Mg1 O1 (Fm-3m), Ga_Mg center, charge -1, atom: Mg with 6 O at 1.95 to 2.12 Å, 4.3 Å from the defect; r2SCAN; Bader charge of Mg (ground state) 1.66 e; change in the Bader charge of Mg (from the perfect crystal) -0.01 e